We ran DD-r2SCAN on Rh on the Hf site in m-hafnium dioxide (total spin moment of 1 μB in the -2 charge state and 0 μB in the -3 charge state, with a metastable structure in the -3 charge state) (remark: a lower electronic state was found; such values missed their lab check) and found that its reorganization energy in charge state -2, from the optimized geometry of charge state -3 is 2.15 eV and its reorganization energy in charge state -3, from the optimized geometry of charge state -2 is 1.83 eV.